Simulation summary

1. the aqueous cleavage of the Si-Br bond of SiH2(SiH3)-Br (a cluster model of silicon after a halogen's etch) by HF2⁻, 3 further explicit waters, etchant at 1 mol/L, associative path: LC-ωPBE-D3(BJ)/SMD//B3LYP-D4 (remark: this method missed its lab check) relative Gibbs energy of the pre-reactive complex (25 °C, separated reactants as zero) 33.3 kJ mol⁻¹, free energy ΔG of the reaction intermediate referenced to infinitely separated reactants (adduct, 25 °C) -18.3 kJ mol⁻¹, Gibbs energy of the second transition state relative to the separated reactants (Si-O forms and Si-Br breaks, 25 °C) 3.4 kJ/mol, Gibbs energy ΔG of the post-reactive complex relative to the reactants at infinite separation (25 °C) -32.8 kJ mol⁻¹
2. amorphous In-Ga-O with In:Ga = 3:1, O atom (neighbours Ga at 1.86 Å (which has 4 O), In at 2.07 Å (5 O), In at 2.08 Å (5 O); 3.33 Å from the defect) at an O vacancy holding one H (charge +1; as H on metal; the missing O was bonded to 3 In and 1 Ga; nearest metals In at 2.1 Å, In at 2.4 Å, In at 2.5 Å, Ga at 3.2 Å and Ga at 3.4 Å): r2SCAN ΔSCF (remark: not checked against measurements; a learned potential made the glass; includes a lasting rearrangement of the glass; without the cell's charged background, about 0.2 eV higher per unit of positive charge) ΔBE(O 1s) relative to the O mean in the defect-free film 0.35 eV